DFT results

1. TiCl4 on Al-terminated Al3Ti(110) with 5.7 preadsorbed C2H5 per nm², 1.4 nm² cell: r²SCAN+rVV10//rev-vdW-DF2 (remark: the same calculation in rev-vdW-DF2 missed its lab check on clean surfaces; it binds differently on the clean surface) change in adsorption energy relative to the clean surface (positive = weaker binding) 2.08 eV